With DFT (r2SCAN), we obtain for CdSiBr6 (space group R-3) a lowest optical-branch frequency at the BZ center (negative for an imaginary mode) of 47.97 cm-1, a relative permittivity ε_r (electronic contribution, averaged over directions) of 4.754 and a static refractive index n(0) averaged over directions of 2.180.

With PBEsol+DMFT, we obtain for hexagonal close-packed Ti a largest lasting magnetic moment of any d shell in the paramagnetic regime of 0.131 Bohr magnetons, a largest instantaneous d-shell magnetic moment of 1.676 Bohr magnetons and a quasi-particle mass in units of the bare band mass of 1.206.

Calculations on Mn2Ge (space group P63/mmc) with DFT (r2SCAN) yield an electronic DOS in a window of about ±0.2 eV centered on the Fermi energy of 0.501 states/eV per atom, a spin polarization ratio near the Fermi energy of -23.37 % and a maximum site-projected spin moment of 3.460 Bohr magnetons.

Calculations on NbBiCa2O6 (space group C2/m) with TPSSh yield a computed minimum direct band gap of 2.846 eV.

With B1WC, we obtain for LuSi2TaO8 (space group I-4m2) (on the lattice of LaSi2TaO8) a computed minimum direct band gap of 4.643 eV.

With DFT (PBEsol), we obtain for PbCdO3 (space group R-3) (remark: without LO-TO splitting) a highest Γ-point phonon frequency of 525 cm-1.

With HISS, we obtain for Cu2TiCaGe (space group I-4m2) (on the lattice of CaTiIr2Ge) an electronic DOS in a window of about ±0.2 eV centered on the Fermi energy of 0.312 states/eV per atom.

With DFT (r2SCAN), we obtain for Rb2ZrCl2Br4 (space group C2/m) (on the lattice of Rb2TiCl2Br4) a mean nearest-neighbour distance of 2.741 Å and an average of the 6 shortest interatomic distances from the Zr site of 2.571 Å.

Calculations on Al2MgSe4 (space group Fd-3m) with DD-RSH-CAM yield a computed energy band gap of 2.88 eV.

Calculations on InYS2 (space group R-3m) (on the lattice of YInSe2) with r²SCAN0 yield a computed energy band gap of 2.50 eV.

Calculations on ordered ZrSi0.5Ge0.5O4 (space group I-4m2) (+2% biaxial strain in the (110) plane) with rigid-ion Morse (force field) yield an E_strain of 8.878 meV/atom and an average in-plane stress (σ_xx + σ_yy)/2 (tensile > 0) of 6.088 GPa.

With hybrid DFT (HSE06), we obtain for ordered Sc0.6Al0.4N (space group R-3m) (+3% biaxial strain in the (0001) plane, other dimensions held) a mean nearest-neighbour distance of 2.184 Å, a minimum distance from N to its nearest neighbors of 2.145 Å and a distance from nitrogen to the furthest atom in its first coordination sphere of 2.246 Å.